zirconium carbide (ZrC) (Fm3̄m), V_C–O complex, oxygen with 6 Zr in its first coordination shell by RPBE on rescaled r²SCAN geometries (remark: not checked against measurements) -> Eb of interstitial O to the vacancy (no ZPE, Eb > 0 for attraction) 4.12 eV, Eb(O–vacancy) for interstitial O (positive = bound, incl. r²SCAN ZPE) 4.12 eV
WN (Pm-3m), O trapped at a vacancy of W, O next to 3 W, host N displaced off the lattice sites by RPBE on rescaled r²SCAN geometries (remark: not checked against measurements; the lowest interstitial has a host atom off its site, which may take a high barrier to reach; in the undisturbed crystal it would dissolve less, bind to vacancies much more strongly and perhaps move faster) -> Eb of interstitial O to the vacancy (no ZPE, Eb > 0 for attraction) 2.43 eV, Eb(O–vacancy) for interstitial O (positive = bound, incl. r²SCAN ZPE) 2.43 eV